Calculated properties

low-density non-crystalline InGaZnO₄ (mass density 5.24 g/cm³), O atom (bonded to 2 In and 1 Ga at 1.85 to 2.14 Å), defect-free, melt-quenched sample 4
functional: r²SCAN
remark: such values missed their lab check; a learned potential made the glass; the sign means little, as η is near 1
C_Q (e²qQ/h) of ¹⁷O: -3.32 MHz
asymmetry parameter of the nuclear quadrupole interaction: 0.91